Computed values

Task: estimate the r2SCAN meta-GGA result for intermetallic HfZr2Pt in Imm2.
Answer: heat of formation -0.51 eV per atom